{"formula": "three-step CpRh(η4-C4H6)/O3/H2 thermal ALD process for Rh on Rh(100)", "case": "doses: 10 Pa for 2 s then 100 Pa for 10 s then 100 Pa for 10 s, with 5 s purges", "xc": "a mean-field microkinetic model on RPBE//rev-vdW-DF2 (worse than guessing on published processes)", "remark": "this model missed its lab check; the precursor already loosens a ligand as it lands; the model has no sink for the precursor's carbon, so any that stays limits growth; saturation is unsure, as dense layers rebuild the surface; self-limited growth", "net GPC (Rh, 200 °C) [atoms/nm²]": 1.0, "net GPC (Rh, 300 °C) [atoms/nm²]": 0.92}